[SevenNet-0 (machine-learned potential)] lanthanum nickel platinum silicide La2Ni3PtSi4 (space group P-4m2): atomic volume = 16.8 Å3/atom
[LDA] Sr3Bi2 intermetallic (space group P-3m1): atomic volume = 37.6 Å3/atom
[r2SCAN] indium gallium aluminum arsenide InGa4Al2As7 (space group R3m), neutral Al_As (site 5 of 7), pure-element reservoirs, 42-atom supercell: E_f = 2.76 eV
[GAM] scandium iron oxide ScFeO3 (space group Pnma) (remark: doubtful: it includes the strain energy of another functional's geometry): formation energy = -1.96 eV atom⁻¹
[r2SCAN] PtCuAl3 (space group P3m1), (11-20) surface, 6.3 Å film: γ_surf = 1.36 J m⁻²
[rVV10] Mo3TaSe6Te2 (space group Cm), neutral V_Se (site 3 of 6), pure-element reservoirs, 24-atom supercell: E_f = 2.62 eV
[HSE06] GaInZnSe3Te (space group P1), neutral Zn_i, pure-element reservoirs, 35-atom supercell (remark: doubtful: it includes the strain energy of another functional's geometry): E_f = 2.09 eV
[MS-B86bl] Sb4As2TeS3 (space group Cm) (remark: doubtful: it includes the strain energy of another functional's geometry): formation energy = -0.06 eV atom⁻¹
[PBEsol] anti-CdI2-type Ta2C, Zn_Ta, site fraction 1/18: energy of substitution = 3.12 eV
[BEEF-vdW] Sc2IrCo intermetallic (space group Fm-3m), (110) surface plane, 11.1 Å slab (remark: doubtful): work function Φ = 4.14 eV
[r2SCAN+rVV10] magnesium cobalt arsenide MgCoAs (space group Pnma), (110) surface plane, 10.1 Å slab (remark: doubtful: it includes the strain energy of another functional's geometry): γ_surf = 1.47 J m⁻²
[r2SCAN] MgLaYAg intermetallic (space group P4mm), Zn_Mg, site fraction 1/8: DOS within ~0.4 eV of EF = 0.919 states/eV per atom
[PET-OMAD-S (machine-learned potential)] yttrium hafnium nitride YHf2N3 (space group P-3m1), (11-20) surface plane, 9.7 Å slab: γ_surf = 2.63 J m⁻²
[r2SCANh] BiSeO3Cl (space group P212121), neutral Se interstitial, 24-atom cell: theoretical widest gap in the density of states around EF = 3.404 eV, theoretical energy gap between occupied and unoccupied states = 3.404 eV
[MACE-MPA-0 (machine-learned potential)] La2Hf2O5Se2 (space group I4/mmm): elastic tensor component C44 = 36.15 GPa, Poisson's ratio νH in the Hill approximation = 0.286, isotropic aggregate VP = 4.852 km/s, vt (polycrystal) = 2.657 km/s, Debye temperature from elastic wave velocities = 331.3 K
[r2SCAN-L] TaHf7C6N2 (space group Cm): DOS within ~0.4 eV of EF = 0.209 states/eV per atom
[r2SCAN] ZrGe3 (space group Cmcm), (001) surface, 5.7 Å film: average nearest-neighbor distance = 2.563 Å, separation of the film's two opposite outermost atomic planes = 4.146 Å, shortest interatomic contact = 2.456 Å
[r2SCAN] titanium chromium silicide Ti5CrSi2 (space group P-4m2): volumetric mass density = 4.914 g/cm³, average nearest-neighbor distance = 2.493 Å, cell length a = 4.893 Å, cell parameter along the c axis = 4.905 Å, average bond length from Ti to its 14 closest atoms = 2.848 Å, average bond length from Cr to its 14 closest atoms = 2.832 Å
[PBEsol+DMFT] Ni6Sn4InBi intermetallic (space group Amm2): long-time d-shell moment in the paramagnet (maximum over sites) = 0.057 Bohr magnetons, highest instantaneous on-site magnetic moment of the d electrons = 0.969 Bohr magnetons, mass enhancement m*/m = 1.224
[PBEsol] iron silicide Fe5Si3 (space group P63/mcm), Li_Fe (15-fold site), site fraction 1/20: DOS within ~0.4 eV of EF = 0.909 states/eV per atom, spin polarisation of the electronic states near the Fermi level = -31.25 %, total spin moment ms of the cell = 25.61 Bohr magnetons, max. atomic spin moment ms = 1.755 Bohr magnetons
[PBEsol] ZrTiSn intermetallic (space group P4/nmm): elastic tensor component C33 = 213.3 GPa, elastic tensor component C44 = 55.21 GPa, Poisson's ratio νH in the Hill approximation = 0.354
[PBEsol] Pd2Ni intermetallic (space group C2/m), Ag_Pd (12-fold site), site fraction 1/24: energy of substitution = 0.22 eV
[SOGGA] BaIn4Ge2 (space group P42/mnm): DOS within ~0.4 eV of EF = 0.475 states/eV per atom
[HSE12] SrGe2I6 (space group C2/m), atomically thin sheet, 1L: theoretical min. direct gap = 3.483 eV
[LDA] yttrium silver selenide Y2AgSe (space group Cmcm), (001) surface plane, 4.1 Å slab: DOS within ~0.2 eV of EF = 0.858 states/eV per atom
[r2SCAN+rVV10] Nb5Cr intermetallic (space group Cmmm): formation energy = 0.10 eV atom⁻¹
[r2SCAN] Zn2MgSSe2 (space group I-4m2), neutral V_S, pure-element reservoirs, 54-atom supercell: E_f = 4.22 eV
[MACE-MPA-0 (machine-learned potential)] yttrium bismuth telluride Y2BiTe (space group R-3m): atomic volume = 30.6 Å3/atom
[r2SCAN] YPt3Ga4 intermetallic (space group P4/mmm), neutral V_Y, 32-atom supercell: DOS within ~0.4 eV of EF = 0.445 states/eV per atom
[PBEsol] W3Al8, (100) film, about 13 Å thick ({320} on the underlying tetragonal axes), with Cu for the outermost Al: work function Φ = 4.39 eV
[r2SCAN] hafnium nickel germanide HfNiGe2 (space group P4/nmm): lowest q = 0 optical phonon frequency ν_opt (minus sign if imaginary) = 88.35 cm^-1
[SCAN+rVV10] Nb2Ti2CN3 (space group P4mm), neutral V_Nb (next to 4 C and 2 N), 32-atom supercell: DOS within ~0.4 eV of EF = 0.410 states/eV per atom